Computed values

Fe15Ir (Pm-3m, cubic), hydrogen interstitial | r2SCAN | Eb of one added H atom: -0.10 eV | ΔV on adding one H atom: 2.0 Å^3
NdCoSi (P4/nmm), interstitial H | r2SCAN (remark: 4f moments left out) | Eb of one added H atom: 0.72 eV | ΔV on adding one H atom: 4.8 Å^3 | total magnetic moment of the cell with one extra H atom relative to the pristine cell: 0.03 μB
Ag13Ga5 (Pm, monoclinic), hydrogen interstitial | r2SCAN | Eb of one added H atom: -0.73 eV | ΔV on adding one H atom: 3.3 Å^3 | total magnetic moment of the cell with one extra H atom relative to the pristine cell: 0.00 μB
Ti2InN (P63/mmc, hexagonal), hydrogen interstitial | r2SCAN | Eb of one added H atom: -0.31 eV | ΔV on adding one H atom: 3.1 Å^3 | total magnetic moment of the cell with one extra H atom relative to the pristine cell: 0.00 μB